Computed values

When Mn<sub>2</sub>In<sub>2</sub>O<sub>7</sub> [Fd-3m, no. 227] (gap: G0W0, wavelength: 589, thickness: 30) is calculated with r2SCAN+rVV10, the calculated Kane energy of the transition across the least direct gap is 0.78 eV.